{"formula": "Co3Ni2Si10", "sg": "C2/m", "case": "(100) surface, 10.9 Å film", "xc": "PET-OMat-S (machine-learned potential)", "specific surface energy [J m⁻²]": 1.74}
{"formula": "B20 CoGe", "sg": "P213", "case": "(001) surface, 7.0 Å film", "xc": "PBE+rVV10L", "remark": "doubtful: it includes the strain energy of another functional's geometry", "specific surface energy [J m⁻²]": 1.59}
{"formula": "PdSe", "sg": "P63/mmc, no. 194", "case": "(11-20) face, thickness t = 3.8 Å", "xc": "r2SCAN meta-GGA", "specific surface energy [J m⁻²]": 0.45}
{"formula": "cubic ZnTe", "case": "(110) face, thickness t = 15.0 Å", "xc": "bond-order (force field)", "specific surface energy [J m⁻²]": 0.74, "expt.": "surface energy 0.56 J/m² ((110) face, fracture energy, fracture experiments)"}
{"formula": "NiCo2FeB2", "sg": "Fmm2, no. 42", "case": "(110) face, thickness t = 7.2 Å", "xc": "BLYP", "remark": "doubtful: it includes the strain energy of another functional's geometry", "specific surface energy [J m⁻²]": 1.72}
{"formula": "ReWB", "sg": "Fmmm, no. 69", "case": "(110) face, thickness t = 8.1 Å", "xc": "GGA-PBEsol", "remark": "doubtful: it includes the strain energy of another functional's geometry", "specific surface energy [J m⁻²]": 3.53}
{"formula": "D024 Pd3Hf", "sg": "P63/mmc, no. 194", "case": "(0001) face, thickness t = 16.3 Å", "xc": "PET-OMAD-S (machine-learned potential)", "specific surface energy [J m⁻²]": 1.68}
{"formula": "InI", "sg": "Cmcm, no. 63", "case": "(001) face, thickness t = 11.7 Å", "xc": "GGA-PBE", "remark": "doubtful: it includes the strain energy of another functional's geometry", "specific surface energy [J m⁻²]": 0.11}
{"formula": "fcc Au", "case": "(111) face, thickness t = 14.2 Å", "xc": "EAM (force field)", "specific surface energy [J m⁻²]": 1.20, "expt.": "Au (Fm-3m): mean surface energy 1.35 J/m² (solid-vapor)"}
{"formula": "MgZnO2", "sg": "R3m", "case": "(11-20) surface, 9.8 Å film", "xc": "SevenNet-0 (machine-learned potential)", "specific surface energy [J m⁻²]": 1.13}
{"formula": "ordered W0.6Mo0.4", "sg": "C2/m, no. 12", "case": "(110) face, thickness t = 12.6 Å", "xc": "PET-OMAD-S (machine-learned potential)", "specific surface energy [J m⁻²]": 3.45}
{"formula": "ordered In0.25Al0.75N", "sg": "P3m1, no. 156", "case": "(11-20) face, thickness t = 4.8 Å", "xc": "GGA-PBEsol", "specific surface energy [J m⁻²]": 1.97}
{"formula": "Cu2SrAs2", "sg": "I4/mmm, no. 139", "case": "(100) face, thickness t = 6.2 Å", "xc": "SevenNet-0 (machine-learned potential)", "specific surface energy [J m⁻²]": 0.59}
{"formula": "Co3PtPd2O6", "sg": "C2/m, no. 12", "case": "(100) face, thickness t = 14.7 Å", "xc": "r2SCAN meta-GGA", "remark": "doubtful: it includes the strain energy of another functional's geometry", "specific surface energy [J m⁻²]": 1.98}
{"formula": "Al6NiCo2Ru3", "sg": "P-3m1, no. 164", "case": "(10-10) face, thickness t = 3.6 Å", "xc": "SevenNet-0 (machine-learned potential)", "specific surface energy [J m⁻²]": 2.38}
{"formula": "ordered AgCl0.5Br0.5", "sg": "R-3m, no. 166", "case": "(11-20) face, thickness t = 8.1 Å", "xc": "GGA-PBE", "specific surface energy [J m⁻²]": 0.23}
{"formula": "epsilon-Fe", "case": "(10-10) face, thickness t = 4.3 Å", "xc": "PET-OMAD-S (machine-learned potential)", "specific surface energy [J m⁻²]": 3.19, "expt.": "Fe (Im-3m): mean surface energy 2.1 J/m² (generally measured just below the melting point)"}
{"formula": "AlSc2YN4", "sg": "Cm, no. 8", "case": "(010) face, thickness t = 4.7 Å", "xc": "GGA-PBEsol", "specific surface energy [J m⁻²]": 2.88}
{"formula": "Ta2NbC3", "sg": "P-3m1", "case": "(10-10) surface, 13.7 Å film", "xc": "PET-OMat-S (machine-learned potential)", "specific surface energy [J m⁻²]": 3.05}
{"formula": "fluorite-type CoSi2", "sg": "Fm-3m, no. 225", "case": "(111) face, thickness t = 12.3 Å", "xc": "DFT-LDA", "remark": "doubtful: it includes the strain energy of another functional's geometry", "specific surface energy [J m⁻²]": 1.87}
{"formula": "ordered Zr0.5Ti0.5Si", "sg": "P21/m, no. 11", "case": "(010) face, thickness t = 3.7 Å", "xc": "rVV10", "remark": "doubtful: it includes the strain energy of another functional's geometry", "specific surface energy [J m⁻²]": 1.91}
{"formula": "ordered NiAs0.5Sb0.5", "sg": "P-6m2, no. 187", "case": "(11-20) face, thickness t = 5.6 Å", "xc": "GGA-PBEsol", "specific surface energy [J m⁻²]": 1.21}
{"formula": "BaSb2O6", "sg": "P-31m, no. 162", "case": "(11-20) face, thickness t = 10.8 Å", "xc": "MACE-MPA-0 (machine-learned potential)", "specific surface energy [J m⁻²]": 0.95}
{"formula": "L10 PtFe", "sg": "P4/mmm", "case": "(110) surface, 9.5 Å film", "xc": "DFT-LDA", "remark": "doubtful: it includes the strain energy of another functional's geometry", "specific surface energy [J m⁻²]": 2.74}